- Mg3Mn3Se4Te2 [P3m1]: HSE12 (remark: not the ground state) calculated energy band gap 1.73 eV
- MnWV4 [I-4m2]: PBEsol+SOC calculated energy band gap 0.00 eV